DFT results

otherwise hydrogen-covered silicon (001)-(2×1) surface with SB steps in the rebonded configuration, reaction CH3* + H* → CH4(g) (recombinative desorption) at two neighbouring rebonded atoms at a step's foot (Si-CH3 and Si-H), surface cell area 4.73 nm² by rev-vdW-DF2//r2SCAN+rVV10 (remark: not checked against measurements; a state with two lone dangling bonds may have a lower, spin-polarized form) -> E_rxn to fully separated products 2.07 eV, energy of reaction to the adsorbed products (desorption not included) 1.94 eV, energy needed to release the adsorbed product into the gas phase 0.13 eV
bare W(110), reaction HfCl4 → HfCl3* + Cl* at a full inhibitor layer of acetylacetone (enol) (bound by Hacac → C5H7O2* + ½ H2; 2.7 per nm²), 1.48 nm² cell by r2SCAN+rVV10 (remark: not checked against measurements) -> reaction energy with the products still adsorbed, referenced to the separated reactants -0.23 eV
formation of 2 SiH2* from adsorbed SiH2SiH2 on the Si-terminated (011) facet of IrSi (axis lengths c > a > b) by r2SCAN+rVV10//rev-vdW-DF2 (remark: not checked against measurements; an adsorbate has partly split; a pose with a barely broken bond is lower) -> ΔE_r (each adsorbed species calculated separately) -1.01 eV
otherwise clean Si(001)-(2×1) with rebonded SB step edges, reaction Cl* + H* → HCl(g) (recombinative desorption) at two neighbouring rebonded atoms at a step's foot (Si-Cl and Ge-H), surface cell area 4.73 nm² by HSE06-D3(BJ)//r2SCAN+rVV10 (remark: not checked against measurements; a structure isn't fully relaxed; the steps were kept buckled, though a level form with spins is lower in some methods) -> E_rxn to fully separated products 2.57 eV
cyclo[CH2CH2CH2CHCH2CH2CHCH]* → cod* + H* on Ir(211), cod: 1,5-cyclooctadiene by rev-vdW-DF2 (remark: not checked against measurements) -> ΔE_r (each adsorbed species calculated separately) -0.74 eV
Ru(cyclo-CCH2CH2CHCHCH2CH2CH)(CH2CHCH2)2* → Ru(CH2CHCH2)2* + cyclo-CCH2CH2CHCHCH2CH2CH* on Ru(0001) by r2SCAN+rVV10//rev-vdW-DF2 (remark: this method puts whole depositions too far uphill) -> ΔE_r (each adsorbed species calculated separately) -0.74 eV
bare Mo(110), reaction Mo(NMe2)4 → Mo(NMe2)3* + NMe2* (Mo(NMe2)4 = tetrakis(dimethylamido)molybdenum), 1.12 nm² cell by rev-vdW-DF2//r2SCAN+rVV10 (remark: not checked against measurements; other bonds change too) -> reaction energy with the products still adsorbed, referenced to the separated reactants -4.69 eV
Rh(C2H5)(CO)2* dissociation into Rh(CO)2* and C2H5* on Rh(111) by optB88-vdW//rev-vdW-DF2 (remark: this method puts whole depositions too far uphill) -> ΔE_r (each adsorbed species calculated separately) 0.11 eV
reaction Al(CH3)(Cp)* → Al(CH3)* + (Cp)* on Al/Co-terminated CoAl(110) by r2SCAN+rVV10//rev-vdW-DF2 (remark: this method puts whole depositions too far uphill; the slab's lower magnetic state isn't used) -> ΔE_r (each adsorbed species calculated separately) 0.19 eV
the reaction NHCHCHNH* → NHCHCHN* + H* on Al/Ni-terminated NiAl(110) by rev-vdW-DF2 (remark: not checked against measurements) -> ΔE_r (each adsorbed species calculated separately) -0.31 eV
scission of chemisorbed CHCCHCHCHC into adsorbed CCHCHCHC and adsorbed CH on CsCl-type RuSi(110) with Ru/Si termination by optB88-vdW//rev-vdW-DF2 (remark: not checked against measurements) -> ΔE_r (each adsorbed species calculated separately) 0.55 eV
dimerized Ge(100)-(2×1) with one terminal Ge-H bond per dimer atom, etch step (*Ge)GeF3 + HF(g) + HF(g) → *GeH + GeF4(g) + HF(g) (HF breaking the last Ge-Ge back bond, with a second HF as the proton's relay; once the site has reacted with 2 HF), 1.28 nm² supercell by rev-vdW-DF2//r2SCAN+rVV10 (remark: not checked against measurements; may include the relief of strain in an etched pit; other bonds change too) -> ΔE_rxn with reactants and products at infinite separation 1.48 eV
non-crystalline SiCN hydrogenated to 39 at.% H (cell formula Si36N22C28H54), reaction Si-C + HCl → Si-Cl + H-C of one molecule with one Si-C bond, average of 3 typical bonds by PBE0-D3(BJ) on r2SCAN+rVV10 geometries (remark: the same calculation in r2SCAN+rVV10 missed its lab check on reaction energies; the glass is a bond-switching model; many such bonds gave no path) -> overall reaction energy from the free gas molecule and guest-free glass to the product (negative if downhill) 0.31 eV
NH2* + O* → NH* + OH* on CoSi(100) (Co/Si termination) by rev-vdW-DF2 (remark: not checked against measurements) -> ΔE_r (each adsorbed species calculated separately) 0.42 eV
hydroxylated monoclinic ZrO2(-111) with 4.5 bridging OH nm⁻², reaction O-H* + Mo(MeCp)(CO)2(NO) → O-Mo(CO)2(NO)* + MeCpH (Mo(MeCp)(CO)2(NO) = dicarbonyl(methylcyclopentadienyl)(nitrosyl)molybdenum), 1.33 nm² surface unit cell by r2SCAN+rVV10 (remark: not checked against measurements) -> reaction energy with the products still adsorbed, referenced to the separated reactants -0.21 eV, reaction energy between isolated reactants and isolated products 0.27 eV, energy cost of desorbing the volatile by-product 0.47 eV
methylated amorphous SiO2 with 2.8 × 10¹⁴ Si-CH3/cm² and 1.4 × 10¹⁴ OH/cm² (SiOCH model), reaction [C5H9O2]* + Ru(tmm)(CO)3 → [C5H9O2]Ru(tmm)(CO)2* + CO (Ru(tmm)(CO)3 = tricarbonyl(trimethylenemethane)ruthenium) at a full inhibitor layer of pivalic acid (bound by tBuCOOH + OH* → C5H9O2* + H2O; 0.7 per nm²), 1.45 nm² surface unit cell by rev-vdW-DF2//r2SCAN+rVV10 (remark: not checked against measurements; one patch of a glass that a learned potential made; the slab may have a lower form) -> reaction energy with the products still adsorbed, referenced to the separated reactants 1.48 eV, reaction energy between isolated reactants and isolated products 1.48 eV
reaction Zr(N(CH3)2)2* + H* → Zr(N(CH3)2)* + HN(CH3)2* on Si-terminated ZrSi2(021) (axes c < a < b) by r2SCAN+rVV10//rev-vdW-DF2 (remark: this method puts whole depositions too far uphill) -> ΔE_r (each adsorbed species calculated separately) 0.49 eV
Si28B6P4O75 glass (a borophosphosilicate with Si, B and P in the atomic proportions 14:3:2), reaction P-O + NH3 → P-NH2 + H-O of one molecule with one P-O bond, minimum from a search over such bonds by r2SCAN+rVV10 (remark: this method missed its lab check on reaction energies; the glass is a bond-switching model) -> overall reaction energy from the free gas molecule and guest-free glass to the product (negative if downhill) -0.69 eV
splitting of chemisorbed HCO into adsorbed CO and a hydrogen adatom on Si-terminated WSi2(112) with the tetragonal structure by rev-vdW-DF2 (remark: not checked against measurements) -> ΔE_r (each adsorbed species calculated separately) 0.12 eV
CCHCC* dissociation into CHC* and C2* on Co(0001) by r2SCAN+rVV10//rev-vdW-DF2 (remark: not checked against measurements; its magnetic state may differ from rev-vdW-DF2's) -> ΔE_r (each adsorbed species calculated separately) 0.07 eV
clean (111) facet of Pt, reaction MoCl5 → MoCl4* + Cl* at a full inhibitor layer of aniline (bound by aniline → aniline*; 1.8 per nm²), less one molecule per cell,, 1.67 nm² surface unit cell by optB88-vdW//r2SCAN+rVV10 (remark: not checked against measurements; its electronic state is in doubt) -> reaction energy with the products still adsorbed, referenced to the separated reactants -3.19 eV
non-crystalline HfO2 with 6.7 surface OH groups per square nanometer, reaction CH3S* + H* → MeSH at a full inhibitor layer of methanethiol (bound by MeSH + OH* → CH3S* + H2O; 3.3 per nm²), 1.19 nm² surface unit cell by HSE06-D3(BJ)//r2SCAN+rVV10 (remark: r2SCAN+rVV10 missed its lab check on layers' densities and losses; one patch of a glass that a learned potential made) -> ΔE_rxn to the adsorbed products 0.87 eV, E_rxn, separated final state 2.34 eV, energy cost of desorbing the volatile by-product 1.47 eV
the reaction CH3NH* → CH2NH* + H* on Si-terminated TaSi2(10-12) by optB88-vdW//rev-vdW-DF2 (remark: not checked against measurements; the surface itself rearranges) -> ΔE_r (each adsorbed species calculated separately) 0.37 eV
non-crystalline Al2O3 with 7.2 surface OH groups per square nanometer, reaction Mo(CO)6 → Mo(CO)5* + CO at a full inhibitor layer of bis(dimethylamino)dimethylsilane (bound by SiMe2(NMe2)2 + H* → SiC4H12N* + C2H7N; 1.8 per nm²), less one molecule per cell,, 1.11 nm² surface unit cell by HSE06-D3(BJ)//r2SCAN+rVV10 (remark: not checked against measurements; one patch of a glass that a learned potential made; the slab has a lower form) -> reaction energy with the products still adsorbed, referenced to the separated reactants -0.48 eV, reaction energy between isolated reactants and isolated products -0.23 eV